Simulation summary

rhombohedral Cu$_{6}$In intermetallic (R$\bar{3}$) was studied in r2SCAN meta-GGA, where its N_3d(E$_{F}$) of Cu in states/(eV·Cu atom) equals 0.11, its N_5s(E$_{F}$) of In in states/(eV·In atom) equals 0.093 and its N_5p(E$_{F}$) of In in states/(eV·In atom) equals 0.46.

tetragonal MgMnRu$_{2}$ intermetallic (P4/mmm) was studied in r2SCAN meta-GGA, where its N_3d(E$_{F}$) of Mn in states/(eV·Mn atom) equals 0.35 and its N_4d(E$_{F}$) of Ru in states/(eV·Ru atom) equals 0.52.

Mg2Ni6C (Fm-3m) was studied in r2SCAN meta-GGA, where its N_3d(E$_{F}$) of Ni in states/(eV·Ni atom) equals 0.088 and its N_2p(E$_{F}$) of C in states/(eV·C atom) equals 0.064.

cubic barium magnesium tantalum oxide Ba$_{2}$MgTaO$_{6}$ (Fm$\bar{3}$m) was studied in r2SCAN meta-GGA, where its N_5d(E$_{F}$) of Ba in states/(eV·Ba atom) equals 0.039, its N_5d(E$_{F}$) of Ta in states/(eV·Ta atom) equals 0.016 and its N_2p(E$_{F}$) of O in states/(eV·O atom) equals 0.77.